* Cd5Hg3S8 in P3m1, +0.8% biaxial strain in the (11-20) plane: PBEsol energy relative to the unstrained cell 0.668 meV/atom, mean in-plane stress, positive in tension 0.635 GPa
* CrCo₈ in I4/mmm, under uniaxial strain of +0.8% in the [100] direction: SevenNet-0 (machine-learned potential) energy relative to the unstrained cell 0.276 meV/atom, uniaxial stress, positive in tension 1.060 GPa
* MgHgS₂ in Cm, biaxial ε∥ = +2%, (001) plane: PBEsol energy relative to the unstrained cell 3.556 meV/atom, mean in-plane stress, positive in tension 1.206 GPa
* calcium metavanadate in C2/m, +2.4% biaxial strain parallel to (001), zero out-of-plane strain: PBEsol energy relative to the unstrained cell 4.612 meV/atom, mean in-plane stress, positive in tension 2.498 GPa
* AgCu₂In₅ in Cm, biaxial ε∥ = -1.6%, (001) plane: PBEsol energy relative to the unstrained cell 2.794 meV/atom, mean in-plane stress, positive in tension -1.369 GPa
* monoclinic magnesium tungsten oxide, +1% biaxial strain parallel to (001), zero out-of-plane strain: r²SCAN energy relative to the unstrained cell 1.902 meV/atom, mean in-plane stress, positive in tension 3.215 GPa
* scheelite-type yttrium vanadate, +2.4% biaxial strain parallel to (100), zero out-of-plane strain: HSE06 (remark: doubtful: two programs disagree under PBEsol) energy relative to the unstrained cell 12.82 meV/atom
* baddeleyite-type TiO2 in P21/c, +1% uniaxial strain along [010]: PET-OMat-S (machine-learned potential) energy relative to the unstrained cell 0.746 meV/atom, uniaxial stress, positive in tension 2.444 GPa
* Nb3Si2 in P4/mbm, -2% biaxial strain in the (110) plane: PET-OMat-S (machine-learned potential) energy relative to the unstrained cell 13.51 meV/atom, mean in-plane stress, positive in tension -6.900 GPa
* C₄F₆ in R-3m, biaxial ε∥ = +1%, (0001) plane: rVV10 energy relative to the unstrained cell 0.180 meV/atom, mean in-plane stress, positive in tension 0.208 GPa
* La₂Mo₂C₃ in C2/m, biaxial ε∥ = +3%, (100) plane: optB88-vdW energy relative to the unstrained cell 14.71 meV/atom, mean in-plane stress, positive in tension 4.215 GPa
* LaCuO3 in R-3c, -1% uniaxial strain along [0001]: SevenNet-l3i5 (machine-learned potential) energy relative to the unstrained cell 0.624 meV/atom, uniaxial stress, positive in tension -1.688 GPa
* post-perovskite iron sesquioxide, biaxial ε∥ = -2.4%, (001) plane: MACE-MPA-0 (machine-learned potential) energy relative to the unstrained cell 12.42 meV/atom, mean in-plane stress, positive in tension -8.297 GPa
* V5CoSi2 in P-4m2, +3.6% uniaxial strain along [110], other dimensions held: r²SCAN (remark: doubtful) energy relative to the unstrained cell 17.60 meV/atom
* C4H6AuF6N2P in Pa-3, +2% uniaxial strain along [110]: SevenNet-l3i5+D3(BJ) (machine-learned potential) energy relative to the unstrained cell 0.145 meV/atom, uniaxial stress, positive in tension 0.170 GPa
* MgZn4SSe4 in R3m, -1.5% biaxial strain in the (10-10) plane: MACE-MPA-0 (machine-learned potential) energy relative to the unstrained cell 3.399 meV/atom, mean in-plane stress, positive in tension -1.544 GPa